DFT results

Task: estimate the PBE result for Co7W in Pmm2 (+1% equibiaxial strain in (100)).
Answer: density of electronic states g(E) within roughly 0.2 eV on either side of the Fermi level 1.095 states/eV per atom, degree of spin polarisation around EF -35.68 %, max. atomic spin moment ms 1.651 μ_B, elastic strain energy 2.742 meV per atom and average in-plane normal stress (+ tensile, − compressive) 3.673 GPa

Task: estimate the revPBE result for tetrairon mononitride in Pm-3m.
Answer: density of electronic states g(E) within roughly 0.2 eV on either side of the Fermi level 1.285 states/eV per atom, degree of spin polarisation around EF -35.32 % and max. atomic spin moment ms 2.867 μ_B
In experiments on it, the ordered moment is 2.01 μB (E2_1 cubic, for Fe, 3c site).